DFT results

According to DFT-PBEsol, La2BC in C2/m has a theoretical density of 5.53 g/cm³, an energy relative to competing phases of 27 meV/atom and a D(E_F) of 0.68 per eV per atom. According to r2SCAN+rVV10, hexagonal Rh2Sb2Sn in P6_3/mmc has a theoretical density of 9.19 g/cm³, an energy relative to competing phases of 140 meV/atom, a cohesive energy E_c of 4.53 eV per atom and a D(E_F) of 0.37 per eV per atom. According to DFT (r2SCAN), trigonal CuGa3Ir in P3m1 has a theoretical density of 9.94 g/cm³, an energy relative to competing phases of 4 meV/atom, a cohesive energy E_c of 4.25 eV per atom and a D(E_F) of 0.20 per eV per atom. At the DFT (r2SCAN) level, anti-ThCr2Si2-type BiGd2O2 shows a theoretical density of 8.85 g/cm³, an energy relative to competing phases of -93 meV/atom, a cohesive energy E_c of 6.07 eV per atom and a D(E_F) of 0.13 per eV per atom. According to DFT (r2SCAN), monoclinic HfN5O4PZn7 in Cc has a theoretical density of 6.29 g/cm³, an energy relative to competing phases of 56 meV/atom and a cohesive energy E_c of 4.21 eV per atom. At the DFT (r2SCAN) level, rhombohedral AlB4LiO12Sn2 in R-3 shows a theoretical density of 4.55 g/cm³, an energy relative to competing phases of 55 meV/atom and a cohesive energy E_c of 5.94 eV per atom. At the DFT (r2SCAN) level, monoclinic C4Hf4NNb in C2/m shows a theoretical density of 11.98 g/cm³, an energy relative to competing phases of 1 meV/atom, a cohesive energy E_c of 7.92 eV per atom and a D(E_F) of 0.23 per eV per atom. At the r2SCAN+rVV10 level, monoclinic Rb4S21Sc15 in Cm shows a theoretical density of 3.17 g/cm³, a cohesive energy E_c of 5.39 eV per atom and a D(E_F) of 0.279 per eV per atom. According to DFT (r2SCAN), cubic Co8Hf3Ni4 in Fm-3m has a theoretical density of 10.93 g/cm³, an energy relative to competing phases of 134 meV/atom, a cohesive energy E_c of 5.19 eV per atom and a D(E_F) of 0.84 per eV per atom. According to DFT (r2SCAN), cubic BMn3Zn3 in Fd-3m has a theoretical density of 6.85 g/cm³, an energy relative to competing phases of 88 meV/atom, a cohesive energy E_c of 3.01 eV per atom and a D(E_F) of 0.38 per eV per atom. According to DFT (r2SCAN), tetragonal Hf3Ni4Sb4 in I-42m has a theoretical density of 9.59 g/cm³, an energy relative to competing phases of -99 meV/atom and a cohesive energy E_c of 5.02 eV per atom. According to DFT (r2SCAN), trigonal CuSb in P-3m1 has a theoretical density of 6.99 g/cm³, an energy relative to competing phases of 241 meV/atom, a cohesive energy E_c of 2.98 eV per atom and a D(E_F) of 0.46 per eV per atom. At the DFT (r2SCAN) level, Zn2SiO4 in I-42d shows a theoretical density of 4.66 g/cm³, an energy relative to competing phases of 15 meV/atom and a cohesive energy E_c of 4.93 eV per atom. In experiments on Zn2SiO4 (willemite, R-3), the density is 4 g/cm³. According to DFT (r2SCAN), hexagonal KN30W19 in P-6 has a theoretical density of 11.22 g/cm³, an energy relative to competing phases of 70 meV/atom, a cohesive energy E_c of 6.41 eV per atom and a D(E_F) of 0.18 per eV per atom. At the r2SCAN+rVV10 level, CsRbPt in P63/mmc shows a theoretical density of 6.71 g/cm³, an energy relative to competing phases of 87 meV/atom and a cohesive energy E_c of 2.61 eV per atom. At the r2SCAN+rVV10 level, monoclinic Br6CaCs2Sn in P2_1/c shows a theoretical density of 4.05 g/cm³, an energy relative to competing phases of 6 meV/atom and a cohesive energy E_c of 3.41 eV per atom. According to r2SCAN+rVV10, rhombohedral CsIn11Ni9Rb in R3m has a theoretical density of 7.24 g/cm³, an energy relative to competing phases of 15 meV/atom, a cohesive energy E_c of 3.62 eV per atom and a D(E_F) of 0.46 per eV per atom. According to DFT (r2SCAN), orthorhombic LiO8Pa2Ta in C222_1 has a theoretical density of 7.82 g/cm³ and a cohesive energy E_c of 7.17 eV per atom. At the DFT (r2SCAN) level, monoclinic GdGe28LiSe24Te6 in Pm shows a theoretical density of 5.43 g/cm³, an energy relative to competing phases of 79 meV/atom and a cohesive energy E_c of 3.38 eV per atom. At the DFT (r2SCAN) level, BeAl2Si34C36 in Cm shows a theoretical density of 3.19 g/cm³, an energy relative to competing phases of 40 meV/atom and a cohesive energy E_c of 6.34 eV per atom. According to DFT (r2SCAN), Na4RuP4H2 in P4/mnc has a theoretical density of 2.90 g/cm³, an energy relative to competing phases of 218 meV/atom, a cohesive energy E_c of 2.91 eV per atom and a D(E_F) of 0.42 per eV per atom. According to r2SCAN+rVV10, Sc2FeSi in F-43m has a theoretical density of 4.73 g/cm³, an energy relative to competing phases of 413 meV/atom and a cohesive energy E_c of 4.73 eV per atom. At the r2SCAN+rVV10 level, triclinic Mg2P4SiSn in P1 shows a theoretical density of 2.91 g/cm³, an energy relative to competing phases of 3 meV/atom and a cohesive energy E_c of 3.72 eV per atom. At the r2SCANh level, monoclinic Cu16Mg7PdS8Se24Si8 in Cm shows a theoretical density of 4.55 g/cm³ and an energy relative to competing phases of 20 meV/atom.